Simulation summary

compound & symmetry & method & bulk elastic modulus [GPa] \\
\hline
Ta$_{2}$W & I4/mmm & r²SCAN & 234 \\
Mn4Zn2CN & P-3m1 & r²SCAN & 115 \\
Zr4GaGe & P4/mcc & r²SCAN & 119 \\
Zr2Mn2Si2C & C2/m & r²SCAN & 159 \\
CaTa2Ir2 & I4/mmm & r²SCAN & 163 \\
Sr$_{3}$AgGa$_{2}$ & Cmmm & r²SCAN & 33 \\
La$_{2}$Ir$_{2}$Al$_{3}$ & C2/m & r²SCAN & 104 \\
InOF (indium oxyfluoride) & P4$_{1}$2$_{1}$2 & r²SCAN & 132 \\